DFT results

| compound | symmetry | method | remark | net magnetic moment [μB per atom] |
|---|---|---|---|---|
| CuHgF8 | P-1 | r2SCAN meta-GGA | the magnetic order is undecided | 0.10 |
| Sr4Y2(Se2)(P2Se6)Se4 | P1 | r2SCAN meta-GGA | - | 0.00 |
| LiCr5As6 | Pnnm | r2SCAN meta-GGA | - | 0.00 |
| K2Na3B3 | P-4m2 | r2SCAN meta-GGA | - | 0.00 |
| Cr3MnB8 | R-3m | r2SCAN meta-GGA | - | 0.07 |
| CaRu2Se5 | Pc | r2SCAN meta-GGA | - | 0.00 |
| Ga4Bi3As | P-43m | r2SCAN+rVV10 | - | 0.00 |
| Ba11Fe6O8(AsO3)2(AsO4)6 | R-3m | r2SCAN+U | - | 0.00 |